DFT results

According to r2SCAN+rVV10, Pnma Fe3C(010) on P-3m1 BaMg2P2(0001), fit 2 (remark: this method failed a lab check: work of separation) has an interface separation energy of 2.02 J/m².
According to r2SCAN+rVV10, the Fm$\bar{3}$m Au (111)/F$\bar{4}$3m AlSb (110) interface, fit 3 (remark: this method failed a lab check: work of separation) has an interface separation energy of 1.41 J/m².
At the r2SCAN+rVV10 level, Fm-3m Al(111) on Pmn21 WTe2(001) shows an interface separation energy of 0.431 J/m², a shortest interatomic distance across the interface of 3.08 angstrom and a contact potential across the interface of -0.529 eV.
At the r2SCAN+rVV10 level, the Pmmn CrSBr (001)/P6$_{3}$/mmc WSe$_{2}$ (0001) interface shows an interface separation energy of 0.223 J/m², a shortest interatomic distance across the interface of 3.59 angstrom and an interface dipole (ID) of 0.366 eV.